{"compound": "InAl7N8", "space_group": "Cm", "system": "Nb substitutional on In, ordered alloy", "method": "G0W0 from r2SCAN + r2SCAN relaxation energies", "remark": "less sure for a partly filled d or f shell; the host's gap may be too narrow; not converged with the cell's size; not checked against measurements", "E(2+/+) - E_VBM [eV]": 3.08}
{"compound": "CH3 adsorbed on Si-terminated ZrSi2(021) (axes c < a < b)", "method": "detailed balance with unit sticking on rev-vdW-DF2", "remark": "this method missed its lab check on binding energies", "log10 of the rate constant for desorption in s⁻¹ at 200 °C": -12.3, "log10 of the rate constant for desorption in s⁻¹ at 300 °C": -7.3, "log10 of the rate constant for desorption in s⁻¹ at 400 °C": -3.8}
{"compound": "silicon-I", "system": "complex formed by the H interstitial and substitutional In, energetically preferred configuration in each charge state", "method": "DD-r2SCAN", "relaxation volume in charge state 0 [Å3]": 18.7, "(dE_f/dε_∥)_min over orientations, (001) biaxial strain, tension positive, q = 0 [meV/%]": -152, "biaxial strain coefficient of the defect formation energy ((001) plane, tensile positive), highest value over all orientations, charge state 0 [meV/%]": -133, "lowest slope of formation energy vs. tensile strain among defect orientations, uniaxial stress along [110], charge 0 [meV/%]": -79, "highest slope of formation energy vs. tensile strain among defect orientations, uniaxial stress along [110], charge 0 [meV/%]": -57}
{"compound": "elementary step CHCC* + * → CH* + C2* on Ni(111)", "method": "harmonic transition-state theory on rev-vdW-DF2", "remark": "this method missed its lab check on barriers", "lg(k_fwd/s⁻¹) at 200 °C": 1.2, "lg(k_fwd/s⁻¹) at 300 °C": 3.3, "lg(k_fwd/s⁻¹) at 400 °C": 4.7, "log₁₀(k_−1/s⁻¹), reverse step, per site with θ = 1 for each reacting adsorbate, T = 300 °C": 5.0}